Calculated properties

compound  space group  case  functional  remark  result
Rh4Sr3Zn2  -  (001)-oriented film, thickness ≈ 8 Å, indices referred to the ordered cell, Pt substituted for the outermost Rh  LDA  doubtful  D(E) averaged from about 0.2 eV below to about 0.2 eV above EF 0.747 states/eV per atom
VCrFe2  F-43m  (110) surface, 6.0 Å film  AM05  doubtful  D(E) averaged from about 0.2 eV below to about 0.2 eV above EF 1.037 states/eV per atom; DOS spin polarization near EF 2.00 %; largest on-site spin moment 2.021 μ_B
FeRhSe2  P-4m2  2D slab, 3 monolayers  rVV10  -  D(E) averaged from about 0.2 eV below to about 0.2 eV above EF 0.505 states/eV per atom
Mg6Pd2Zn  P-3m1  (11-20)-oriented surface, 4.6 Å thick  HSE06  doubtful  D(E) averaged from about 0.2 eV below to about 0.2 eV above EF 0.439 states/eV per atom